[ωB97X-D3(BJ)] gas-phase proton-transfer reaction WBr₅ + H₂O₂ → W(OOH)Br₄ + HBr: W-Br distance (reacting bond in the first reactant) = 2.39 Å, W-Br Mayer bond order (reacting bond in the first reactant) = 1.20, Hirshfeld charge on the W in the first reactant = 0.39 e, H-O distance (reacting bond in the second reactant) = 0.97 Å, H-O Mayer bond order (reacting bond in the second reactant) = 0.98
[ωB97X-D3(BJ)] prereaction complex for gas-phase formation of W(CH₃O)₃Br₂ and HBr from W(CH₃O)₂Br₃ and CH₃OH by protonolysis, spin doublet: W-Br distance (bond that the reaction breaks) = 2.57 Å, W-Br Mayer bond order (bond that the reaction breaks) = 0.78, H-O distance (bond that the reaction breaks) = 0.97 Å, H-O Mayer bond order (bond that the reaction breaks) = 0.91, W-O distance (bond that the reaction forms) = 2.20 Å, W-O Mayer bond order (bond that the reaction forms) = 0.40
[ωB97X-D3(BJ)] WBr₄F + HF → WBr₃F₂ + HBr protolysis transition state in the gas phase, on the doublet potential energy surface: W-Br distance (breaking bond) = 2.72 Å, W-Br Mayer bond order (breaking bond) = 0.49, H-F distance (breaking bond) = 1.34 Å, H-F Mayer bond order (breaking bond) = 0.26, W-F distance (forming bond) = 2.05 Å, W-F Mayer bond order (forming bond) = 0.58